DFT results

optB88-vdW//rev-vdW-DF2 run on dissociation of Al(CH3CH(CH2)CH3)3Br* into Al(CH3CH(CH2)CH3)2Br* and CH3CH(CH2)CH3* on Al/Sc-terminated Al3Sc(111) (remark: this method puts whole depositions too far uphill) finished: ΔE of reaction with adsorbates at infinite separation = -0.50 eV
CCSD(T)//PBE0-D3(BJ) run on the gas-phase reaction SeMe2 + NH3 → SeMe(NH2) + CH4 (remark: not checked against measurements) finished: heat of reaction at 298 K (ΔH, negative if exothermic) = 32.0 kJ/mol
HSE06 run on monoclinic InGaZnO4 [P2/m], F_i-H_i, Ga and Zn ordered in rows, charge +1, spin 1/2, about C1 symmetry, nucleus: In with 6 O at 2.15 to 2.26 Å, 3.16 Å from the atom with the most spin (remark: a lower, rearranged state exists; the isotropic part lacks core polarization) finished: smallest-magnitude principal component of the indium-115 hyperfine interaction = -11.5 MHz, intermediate-magnitude principal value of the ¹¹⁵In hyperfine tensor = -11.8 MHz, A(¹¹⁵In) principal value (largest in magnitude) = -12.3 MHz
RPBE at r2SCAN's lattice run on zinc-blende SiGe, Va_Si-H_i, atomically ordered alloy, C_3v-symmetric defect with q = -1 (remark: the ground state's spin is unsure; another spin is lower in r2SCAN) finished: H–Ge bond length at the defect (64-site supercell, single k-point) = 1.552 Å
a mean-field microkinetic model on r2SCAN+rVV10//rev-vdW-DF2 (worse than guessing on published processes) run on thermal ALD of Mo3Si on Si-terminated Mo3Si(110) using MoO2Br2 and then Si3H8, doses: 10 Pa for 2 s then 100 Pa for 10 s, with 5 s purges (remark: this model missed its lab check; some by-products' volatility is assumed; saturation is unsure, as dense layers rebuild the surface; no growth of Mo3Si, with solid SiO2 favoured; that may be false, as this functional puts deposition too far uphill) finished: net Mo atom uptake per ALD cycle at 200 °C = 0.00 atoms/nm², net Si atom uptake per ALD cycle at 200 °C = 0.00 atoms/nm², net Mo atom uptake per ALD cycle at 300 °C = 0.00 atoms/nm², net Si atom uptake per ALD cycle at 300 °C = 0.00 atoms/nm², net Mo atom uptake per ALD cycle at 400 °C = 0.00 atoms/nm², net Si atom uptake per ALD cycle at 400 °C = 0.00 atoms/nm²
HSE06 (relaxed in HSE06) run on O-site N dopant in amorphous InGaZnO (In/Ga/Zn = 1/3/2), O site, first coordination shell in the undefected structure: 2 Ga (1.84, 1.85 Å) + 1 Zn (1.99 Å) (remark: a learned potential made the glass; not checked against measurements, and a related check on crystals missed; the RPA puts such levels lower in energy; one site in one model) finished: E_CBM - E(−1/+1) = 1.09 eV
transition-state theory on HSE06-D3(BJ)//r2SCAN+rVV10 run on amorphous HfO2 with 6.7 OH per nm², reaction MoCl5 → MoCl4* + Cl* at a full inhibitor layer of (dimethylamino)trimethylsilane (bound by SiMe3(NMe2) + H* → SiC3H9* + C2H7N; 2.5 per nm²), less one molecule per cell,, 1.19 nm² cell, gas at 10 Pa (remark: not checked against measurements; its electronic state is in doubt; one patch of a glass that a learned potential made; the product can fall back, so it assumes a further step that takes 1 s; with estimated vibrations) finished: log₁₀ of the net reaction rate per surface site (s⁻¹) at 250 °C, side reactions ignored = -11.7, log₁₀ of the net reaction rate per surface site (s⁻¹) at 400 °C, side reactions ignored = -8.8, log₁₀ of the net reaction rate per surface site (s⁻¹) at 550 °C, side reactions ignored = -7.1
r2SCAN on r2SCAN+rVV10 geometries run on β-Si3N4(0001) (6.0 NH2/nm², 6.0 NH/nm²), Hf atom (in AlCl2H5HfN3; bonded to 3 N, and to 4 N of the surface) of the adsorbed product of the step Hf-N-H* + AlCl3 → Hf-N-AlCl2* + HCl (earlier: HfCl4 binds at N-H and loses Cl as HCl, then NH3 replaces the grafted group's Cl with NH2, releasing HCl (three times)), coverage 0.67 × 10¹⁴ cm⁻² (remark: the product may have lower forms) finished: ground-state partial charge on Hf from Bader analysis = 2.47 e, final-state partial charge on Hf from Bader analysis, including the charge of the core hole = 2.50 e, adsorbate's uptake of Bader electrons in response to core ionisation (overstates the charge transfer) = 0.45